According to DFT (r2SCAN), tetragonal RuO2 (ruthenium dioxide) [I41/amd, #141] has a mass density of 6.15 g/cm^3, an energy relative to competing phases of 223 meV atom⁻¹, a cohesive energy of the solid of 4.96 eV atom⁻¹ and a density of states at the Fermi level of 0.25 per eV per atom. As measured, RuO2 (P42/mnm) has a cohesive energy of 5.02 eV per atom (heats of formation). As measured, RuO2 (tetragonal, P42/mnm) has a density of 7.05 g/cm³ (298 K). According to DFT (r2SCAN), orthorhombic Ir1 O6 Ti2 [Pmma, #51] (remark: the magnetic order is undecided) has a largest local moment of 0.18 μ_B, a spontaneous magnetization of 0.05 T, a magnitude of the spin polarisation of the Fermi-level density of states of 18 % and an energy by which FM order is favored over the best competing order of 0.0 meV per magnetic atom. At the r2SCANh level, triclinic Ga2 Ge3 La10 Mg5 O29 [P1, #1] shows a calculated electronic band gap of 4.42 eV. According to DFT (r2SCAN), cubic Ba1 Ga1 O6 Sr1 Ta1 [F-43m, #216] has a net magnetic moment μ of 0.00 Bohr magnetons per atom. At the hybrid DFT (HSE06) level, orthorhombic B1 In3 O6 [Pnma, #62] shows a calculated electronic band gap of 3.27 eV. According to RPBE, a hexagonal Co3 Ga1 Ta2(10-12) slab [P63/mmc, #194] has an adsorption energy of atomic nitrogen at the GGA-RPBE level of -1.08 eV. According to HSE06+D3, monoclinic Cl1 H1 Hg1 O1 Se8 Zn8 [P21/m, #11] has an average volume per atom of 21.1 Å³ per atom. According to DFT (r2SCAN), the (131) surface of PrCoGe2 [Cmcm] has a γ_surf of 1.11 J/m².